First-principles data

- the reaction RuO4* → RuO3* + O* on Ru(0001) precovered with 7.9 CO per nm², 1.02 nm² cell: rev-vdW-DF2 Ru-O distance in the transition state (breaking bond) 2.28 Å, magnitude of the transition state's imaginary frequency (rigid slab) 81 cm-1, net Bader charge on the adsorbate in the transition state -2.08 e, zero-point correction to the forward barrier -0.02 eV